Computed values

Within r2SCAN ΔSCF on r2SCAN+rVV10 geometries, an I atom (bonded to Ti, and to Al of the surface; I-Ti 2.88 Å, I-surface Al 2.61 Å) of intact adsorbed TiI4 on bare α-Al2O3 (0001) substrate (surface concentration Γ = 0.73 nm⁻²) (remark: its lab check passed, but had no case like this; partly dissociated, with a bond stretched by over 18%; at best metastable, as a reacted form is lower) is found to have a core-level I 3d5/2 binding energy (from the vacuum level of the adsorbate-free surface, calibrated to one measured line) of 625.11 eV.
An I atom (bonded to H, and to Ni of the surface) of intact adsorbed HI on bare NiSi (010) substrate (Pnma axes, b < a, c) (surface concentration Γ = 0.89 nm⁻²) was studied in PBEsol ΔSCF on r2SCAN+rVV10 geometries (remark: its lab check passed, but had no case like this; the thin slab distorts; the surface is metastable, as it has a lower form; at best metastable, as a reacted form is lower), where its core-level I 3d5/2 binding energy (from the Fermi level, calibrated to one measured line) equals 620.80 eV.
Within HSE06 ΔSCF on r2SCAN+rVV10 geometries, an I atom (bonded to Ga; accepting an H bond from O; one of 3 alike) of intact adsorbed GaI3 on silanol-terminated SiO2 (α-cristobalite, (101) face) with 4.9 single ≡Si–OH sites per nm² (surface concentration Γ = 0.61 nm⁻²) (remark: its lab check passed, but had no case like this) is found to have a core-level I 3d5/2 binding energy (from the vacuum level of the adsorbate-free surface, calibrated to one measured line) of 625.60 eV.
An I atom (in HfI3; bonded to Hf) of reacted HfI4 (split into HfI3 (on Co and Si) and I (on Co and Si)) on clean Si-Co-Si trilayer-terminated CoSi2(111) (surface concentration Γ = 0.91 nm⁻²) was studied in RPBE ΔSCF on r2SCAN+rVV10 geometries (remark: its lab check passed, but had no case like this; other products may be lower), where its core-level I 3d5/2 binding energy (from the Fermi level, calibrated to one measured line) equals 619.00 eV.